DFT results

Q: What does r2SCAN give for an extra Ir atom in amorphous La2Si2O7 (mean over cells' lowest sites) (remark: not checked against measurements; a learned potential made the glass)?
A: The transition level above valence band (+3/+2) is 1.23 eV, the transition level above valence band (+2/+1) is 1.85 eV, the transition level above valence band (+1/0) is 2.67 eV and the transition level above valence band (0/-1) is 2.98 eV.

Task: estimate the r2SCAN ΔSCF on r2SCAN+rVV10 geometries result for a C atom (in a molecule with no bond to the surface; bonded to H and 2 N; C-N 1.32 to 1.35 Å) of intact adsorbed 1,2,4-triazole on dimerized Si(100) (2×1) fully covered by OH/H pairs, one per dimer, with the OH groups in line along one side of the row (coverage 0.85 per nm²) (remark: not checked against measurements; the surface is metastable, as it has a lower form).
Answer: core-level C 1s binding-energy shift (relative to C bonded to H and 2 N in gaseous triazole, 1.32 and 1.36 Å from its heavy neighbours) -1.10 eV, initial-state part of the C 1s shift (relative to C bonded to H and 2 N in gaseous triazole, 1.32 and 1.36 Å from its heavy neighbours) 0.24 eV and final-state (screening) part of the C 1s shift (relative to C bonded to H and 2 N in gaseous triazole, 1.32 and 1.36 Å from its heavy neighbours) -1.34 eV

Task: estimate the RPBE result for a single Ga adatom on Ni(100) (remark: the same calculation in r2SCAN+rVV10 missed its lab check on metal adatoms).
Answer: adsorption energy from the free atom (negative if bound) -3.263 eV

Q: What does r2SCAN+rVV10//rev-vdW-DF2 give for the reaction Ni(CO)* → Ni* + CO* on Ni-terminated δ-Ni2Si(100) (axes b < a < c) precovered with 15.3 Si per nm² (1.05 nm² cell) (remark: the same calculation in rev-vdW-DF2 missed its lab check on clean surfaces' barriers; the surface itself rearranges; the barrier may be far too high, as the path may not begin at the reactant's lowest pose)?
A: The reverse activation barrier from the separately adsorbed products is 0.20 eV.

Q: What does r2SCAN give for an In atom (bonded to 6 O; to 5 O without the defect; 2.58 Å from the defect) at interstitial H (charge +1; as a hydroxyl; nearest metals Ga at 2.4 Å, In at 2.6 Å, In at 2.7 Å, In at 3.0 Å and Ga at 3.1 Å) in amorphous In-Ga oxide (In:Ga = 1:2) (remark: not checked against measurements; a learned potential made the glass; without the cell's charged background, about 0.2 eV higher per unit of positive charge; with the core hole its sign may differ)?
A: The initial-state In 1s binding-energy shift (relative to its element's mean in the defect-free film) is 0.08 eV and the initial-state In 1s binding-energy shift (relative to the same atom without the defect) is 0.40 eV.

Q: What does ωB97M-V/SMD//B3LYP-D4 with no outer waters give for [CuBr2]⁻(aq) (linear, singlet)?
A: The HOMO energy is -8.756 eV, the LUMO energy (may be a diffuse state) is 0.676 eV, the continuum solvation energy is -192.4 kJ/mol and the dipole moment (about the center of mass) is 0.01 D.

Q: What does PBEsol ΔSCF on r2SCAN+rVV10 geometries give for a C atom (bonded to 3 H and Al; one of 2 alike) of intact adsorbed AlMe2Cl on (0001) surface of β-Si3N4 with OH and NH coverages of 6.0 and 6.0 nm⁻² (coverage 0.67 per nm²) (remark: its lab check passed, but had no case like this; the surface is metastable, as it has a lower form; a bond of the surface opens)?
A: The core-level C 1s binding energy (from the vacuum level of the adsorbate-free surface, calibrated to one measured line) is 288.04 eV.

Task: estimate the HSE06 on r2SCAN+rVV10 geometries result for layered hexagonal GaN co-doped with 37.5 cat% Zn and 12.5 cat% Mo, held flat (stress-free, one quasi-random Ga24Zn18Mo6N48 cell) (remark: this method missed its lab check; a structure wasn't relaxed in its final electronic state; an electronic state is unsure; a structure has almost no gap, so the k-mesh may be too coarse).
Answer: computed band gap (counting any defect levels) 0.46 eV